Computed values

hybrid DFT (HSE06) gives ScGaAl2N4 in Pm (Pm order with 46% unlike pairs) a theoretical electronic band gap of 4.53 eV.

N12 gives CsPbBr3 in Cmcm (-1% uniaxial deformation along [100]) a theoretical electronic band gap of 2.91 eV.